Calculated properties

r²SCAN+SOC predicts that a neutral W vacancy (V_W) in WC-type WN (36-site supercell) has an electronic density of states near the Fermi level (within about 0.4 eV) of 0.425 states/eV per atom.

optB88-vdW gives neutral antisite S on the Se sublattice (S_Se) in MoNbS2Se2 (P-6m2) (24-site supercell) (remark: doubtful: the cells may differ in a second way, such as a distortion that only some of them made, so their differences needn't come from the stated change) an electronic density of states near the Fermi level (within about 0.4 eV) of 0.451 states/eV per atom.

optB88-vdW predicts that Mo2ZrS6 (Cm) has an electronic density of states near the Fermi level (within about 0.4 eV) of 0.516 states/eV per atom.

RPBE+U predicts that a neutral Al vacancy (V_Al) (next to 8 Al, 2 Mo and 2 Ti) in Al6MoTi (C2/m) (24-site supercell) has an electronic density of states near the Fermi level (within about 0.4 eV) of 0.365 states/eV per atom.

r²SCAN predicts that In2Ga2P3Bi (Cm) has an electronic density of states near the Fermi level (within about 0.4 eV) of 0.075 states/eV per atom.

GFN1-xTB (tight binding) gives neutral antisite Ge on the C sublattice (Ge_C) (site 1 of 2) in Ge3C (P3m1) (32-site supercell) an electronic density of states near the Fermi level (within about 0.4 eV) of 0.174 states/eV per atom.

GGA-PBEsol gives As replacing Te (As_Te) (site 1 of 2) in ordered CuSe0.25Te0.75 (P-6m2) (sublattice concentration 1/12) an electronic density of states near the Fermi level (within about 0.4 eV) of 0.473 states/eV per atom.

LDA predicts that I replacing S (I_S) (next to 3 Zr) in MoZrS4 (P-6m2) (biaxial ε∥ = -1.6% on (0001), doping level 1/16) has an electronic density of states near the Fermi level (within about 0.4 eV) of 0.248 states/eV per atom.

LDA predicts that Ru2Ni (P-3m1) has an electronic density of states near the Fermi level (within about 0.4 eV) of 1.294 states/eV per atom.

GGA-PBEsol gives hexagonal FeTe (11-20) (P63/mmc) (8.0 Å thick film) an electronic density of states near the Fermi level (within about 0.4 eV) of 1.148 states/eV per atom, a spin polarization around the Fermi energy of -38.55 % and a largest single-site spin moment (m_max) of 1.653 μB.

r²SCAN predicts that C substituting for N (next to 6 In) in YIn3N4 (Pm-3m) (25% C) has an electronic density of states near the Fermi level (within about 0.4 eV) of 0.343 states/eV per atom.

RPBE gives a neutral Al-on-Mg antisite in MgAl2 (I4/mmm) (27-atom cell) an electronic density of states near the Fermi level (within about 0.4 eV) of 0.420 states/eV per atom.

r²SCAN gives Mn substituting for Ni (site 4 of 4) in Fe3Pt3Pd2Ni4 (Pmm2) (25% Mn) an electronic density of states near the Fermi level (within about 0.4 eV) of 0.657 states/eV per atom, a spin polarization around the Fermi energy of -45.84 %, a total magnetic moment per cell of 17.89 μB and a largest single-site spin moment (m_max) of 3.922 μB.

SCAN gives a neutral Ga vacancy in Li2RhGa (F-43m) (32-atom cell) an electronic density of states near the Fermi level (within about 0.4 eV) of 0.295 states/eV per atom.

r²SCAN predicts that a neutral Li vacancy (V_Li) (site 1 of 6) in Pb2Li7 (Cmmm) (36-site supercell) has an electronic density of states near the Fermi level (within about 0.4 eV) of 0.176 states/eV per atom.

GGA-PBEsol predicts that a neutral C vacancy (V_C) (site 1 of 2) in Al2Zr5C3 (C2/m) (30-site supercell) has an electronic density of states near the Fermi level (within about 0.4 eV) of 0.441 states/eV per atom.

GGA-PBEsol predicts that ordered Hf0.25Zr0.75 (P-6m2) has an electronic density of states near the Fermi level (within about 0.4 eV) of 1.037 states/eV per atom.

LDA gives P replacing C (P_C) (next to 4 V and 2 Zr) in VZrC2 (P4/mmm) (sublattice concentration 1/16) an electronic density of states near the Fermi level (within about 0.4 eV) of 0.416 states/eV per atom.

LDA (VWN) gives Mo3GeSi5 (Cm) an electronic density of states near the Fermi level (within about 0.4 eV) of 0.144 states/eV per atom.

r²SCAN predicts that a neutral Ni vacancy (V_Ni) in NiBe4Si (F-43m) (24-site supercell) has an electronic density of states near the Fermi level (within about 0.4 eV) of 0.209 states/eV per atom.

PBE+D3(BJ) predicts that P substituting for Se in 1T-TiSe2 (P-3m1) (12.5% P) has an electronic density of states near the Fermi level (within about 0.4 eV) of 0.315 states/eV per atom.

PBE+D3(BJ) gives SnGe2Si2 (R3m) an electronic density of states near the Fermi level (within about 0.4 eV) of 0.070 states/eV per atom.

GGA-PBEsol predicts that a neutral B vacancy in AlB2-type NbB2 (P6/mmm) (24-atom cell) has an electronic density of states near the Fermi level (within about 0.4 eV) of 0.273 states/eV per atom.

rSCAN gives a neutral N interstitial (N_i) in Al6TaTi (Cmmm) (32-site supercell) an electronic density of states near the Fermi level (within about 0.4 eV) of 0.285 states/eV per atom.

SCAN predicts that a neutral La vacancy (V_La) in anti-ThCr2Si2-type BiLa2O2 (25-site supercell) (remark: doubtful) has an electronic density of states near the Fermi level (within about 0.4 eV) of 0.281 states/eV per atom.

GGA-PBE gives B substituting for C (next to 4 Mo and 2 W) in WMoC2 (Pmm2) (12.5% B) an electronic density of states near the Fermi level (within about 0.4 eV) of 0.265 states/eV per atom.

GGA-PBE predicts that a neutral Hf interstitial in Hf5Al2C3 (R-3m) (30-atom cell) has an electronic density of states near the Fermi level (within about 0.4 eV) of 0.301 states/eV per atom.

GGA-PBE gives BiInNi3 (P-6m2) an electronic density of states near the Fermi level (within about 0.4 eV) of 0.694 states/eV per atom.

GGA-PBEsol gives neutral antisite Al on the Ag sublattice (Al_Ag) in AlAg (P-6m2) (36-site supercell) an electronic density of states near the Fermi level (within about 0.4 eV) of 0.305 states/eV per atom.

GGA-PBE predicts that Al2Ti4CN (P-3m1) has an electronic density of states near the Fermi level (within about 0.4 eV) of 0.438 states/eV per atom.

rev-vdW-DF2 gives a neutral As vacancy (V_As) in TaAs (P-6m2) (36-site supercell) an electronic density of states near the Fermi level (within about 0.4 eV) of 0.268 states/eV per atom.

r²SCAN predicts that CdGeAs2 (Amm2) has an electronic density of states near the Fermi level (within about 0.4 eV) of 0.255 states/eV per atom.